Crystal	Symmetry	System	Method	Result
KLiPtF₆	P312	-	r2SCAN+SOC	formation energy -2.36 eV per atom
HfZrS₂Se₂	Cm	uniaxial [010] strain of +3%, laterally clamped	HSE06+D3	average distance from each atom to its closest neighbor 2.582 Å; min. S–1NN distance 2.526 Å; distance from S to its farthest first-shell neighbor 2.573 Å